DFT results

| Formula | Space group | System | Theory | Result |
|---|---|---|---|---|
| trigonal Li2SrCaAs2 | P-3m1 | - | GGA-PBEsol | formation energy -1.0 eV per atom |
| cubic Li3Tl | Fm-3m | - | HSE | theoretical band gap 0.0 eV |
| monoclinic BaBiO3 | C2/m | -1% biaxial strain in the (001) plane | HSE12s | theoretical smallest direct gap 2.232 eV; energy relative to the unstrained cell 1.938 meV/atom; mean in-plane stress, positive in tension -1.947 GPa |
| orthorhombic Al4NP3 | Amm2 | - | r²SCAN | volume 18 Å³ per atom |